{"formula": "amorphous indium gallium zinc oxide with an atomic ratio of In:Ga:Zn = 3:2:1", "case": "Ga atom (with a share of the trapped electrons; neighbours O at 1.85, 1.94, 2.00 and 2.08 Å; nearest metal In at 2.89 Å; 1.77 Å from the defect) at an O vacancy (charge 0; the missing O was bonded to 2 In, 1 Ga and 1 Zn; nearest metals In at 1.7 Å, Ga at 1.8 Å, Zn at 2.2 Å, In at 2.4 Å and In at 3.4 Å)", "xc": "r²SCAN ΔSCF", "remark": "not checked against measurements; a learned potential made the glass", "core-level Ga 2p binding-energy shift (relative to its element's mean in the defect-free film) [eV]": -0.34}